[CCSD(T)//ωB97X-D3(BJ)] gaseous SnCl2(OH)2, name: dichlorodihydroxotin (remark: not checked against measurements): vertical ionization energy = 12.13 eV, adiabatic ionization energy = 11.07 eV, vertical electron affinity = 0.68 eV, adiabatic electron affinity = 1.92 eV, anion vertical detachment energy = 3.50 eV
[r2SCAN+rVV10] one Na atom on free-standing monolayer 1T-TiS2 with one S vacancy in the upper face, where it lands from above (remark: this method missed its lab check): height above the sheet's mid-plane = 3.35 Å